Formula	Symmetry	Theory	Mean distance from the As site to its 6 nearest neighbours [Å]
AsSb3Se4Te2	No. 6	r²SCAN+D3(BJ)	2.874
KAgAsCl6	No. 5	DFT (r2SCAN)	2.543